First-principles data

When BaB12H12 (space group P31c) (at 300 K) is calculated with r²SCAN, the frequency at 50% cumulative lattice thermal conductivity is 43 cm⁻¹ and the frequency at 90% cumulative lattice thermal conductivity is 75 cm⁻¹.
We ran HSE on a selenium vacancy defect (Vac_Se) in RhSbSe (space group P2_13, no. 198) and found that its (+/2+) double donor level above the valence band is 0.29 eV, its (+/2+) double donor level below the conduction band is 0.90 eV, its (0/+) donor level above the valence band is 0.36 eV and its (0/+) donor level below the conduction band is 0.83 eV.
We ran r²SCAN + SOC on NbNiPt5 (space group P4/mmm, no. 123) and found that its magnetocrystalline anisotropy K is 0.15 MJ/m³ and its magnetocrystalline energy is 0.10 meV per magnetic atom.
We ran r²SCAN on amorphous SrO on top of InAs (remark: a learned potential made the glass; this method failed its lab check) and found that its mass density of the insulator is 4.264 g/cm3 and its optical dielectric constant of the insulator is 3.365.
When Pm-3m RbHgF3(100) on R-3m CuRhO2(10-14) is calculated with r²SCAN+rVV10, the work of separation is 0.82 J m⁻² and the interfacial dipole is -0.73 eV.
We ran r²SCAN + SOC on VPd9Au2 (space group P4/mmm, no. 123) and found that its local orbital moment on V for spin quantisation along the c axis is 0.000 μ_B and its orbital moment of V for a-axis magnetisation is 0.009 μ_B.
We ran r²SCAN with HSE06 band edges on antisite magnesium on the barium sublattice (Mg_Ba) in Ba2MgB6O12 (space group R-3, no. 148) (in the growth limit that most favours this defect) and found that its E_f(q = +1, E_F = E_VBM) is 0.75 eV.
We ran r²SCAN + SOC on Cs4RhO5 (space group I4, no. 79) and found that its local orbital moment on Rh for spin quantisation along the c axis is -0.001 μ_B and its orbital moment of Rh for a-axis magnetisation is -0.008 μ_B.
We ran r²SCAN on V6Ru5Pt (space group Immm, no. 71) and found that its net magnetization is 0.56 Bohr magnetons per atom.
When Sr3ScIrO6 (space group R-3c, no. 167) is calculated with r²SCAN, the V_zz at the Ir nucleus is 4.58 ×10²¹ V/m², the Ir-site field-gradient asymmetry parameter is 0.00, the magnitude of the Ir quadrupole coupling constant is 90.4 MHz and the highest-frequency Ir NQR line is 45.2 MHz.
We ran r²SCAN on the 193Ir Mössbauer spectrum of IrCu5 (space group C2/m, no. 12) and found that its quadrupole splitting (QS) at the Ir site is 0.78 mm/s, its V_zz at the Ir nucleus is 4.96 ×10²¹ V/m² and its Ir-site field-gradient asymmetry parameter is 0.39.
We ran r²SCAN shifted to the HSE06 gap on Mg3MoN3 (space group Cmcm, no. 63) and found that its refractive index at 589 nm is 2.56.
When O on N's site in Al3O3N (space group R-3m) (in the growth that favours it most) is calculated with r²SCAN with HSE06 band edges, the defect formation energy with E_F halfway between the VBM and CBM is -0.90 eV.
When SnIrO4 (space group Cmmm) is calculated with r²SCAN, the DOS at E_F with SOC is 0.29 per eV per atom.
When Np2TcIr3P4 (space group P-4m2, no. 115) is calculated with r²SCAN, the V_zz at the Tc nucleus is -0.74 ×10²¹ V/m², the Tc-site field-gradient asymmetry parameter is 0.50, the magnitude of the Tc quadrupole coupling constant is 2.30 MHz and the highest-frequency Tc NQR line is 0.375 MHz.
When Hg3VO2F6 (space group C2/m, no. 12) is calculated with r²SCAN+U+rVV10, the in-plane m_h* is 2.1 m_e, the hole density-of-states effective mass is 1.9 m_e, the effective density of states for holes at T = 300 K is 6.7e+19 cm⁻³, the valence-band separation E_v1 − E_v2 within the VBM spin channel is 0.23 eV and the magnitude of the VBM offset between spin channels is 0.28 eV.